Computed values

clean (100) surface of silicon with buckled dimers in a p(2×2) arrangement, one impact of a neutral 15 eV Ar atom, incident along the normal, aimed at a point 0.1 Å from the middle of the widest gap between the top atoms, on a line that passes 2.00 Å from Si 1.4 Å below the top and 0.10 Å from Si 2.7 Å below the top, slab at 0 K, at the moment of the greatest force on the projectile by r²SCAN+rVV10 on r²SCAN geometries (remark: not checked against measurements; one trajectory, not a mean) => system potential energy measured from that of the unperturbed target and the free projectile 9.09 eV
clean Pt(111), one impact of a neutral 4 eV Xe atom, incidence angle 45° from the surface normal, impact parameters 1.37 and 0.74 Å to two top-layer Pt atoms, slab at 0 K, at peak force on the projectile by PBEsol on r²SCAN geometries (remark: not checked against measurements; one trajectory, not a mean) => system potential energy measured from that of the unperturbed target and the free projectile 1.22 eV
bare W(100), one impact of a neutral 8 eV He atom, incident along the normal, on a line that passes 0.70 Å from W at the top and 1.64 Å from W 1.5 Å below the top, slab at 0 K, at the moment of the greatest force on the projectile by DFT-r2SCAN (remark: not checked against measurements; one trajectory, not a mean) => system potential energy measured from that of the unperturbed target and the free projectile 5.95 eV